Computed values

Crystal & Space group & Case & Theory & Crystal volume V at T = 1073 K from ab initio MD [Å³ per atom] \\
\hline
Sr$_{2}$Sc$_{2}$O$_{5}$ & C2/m & temperature: 1073, phases: crystal & r²SCAN & 14.69 \\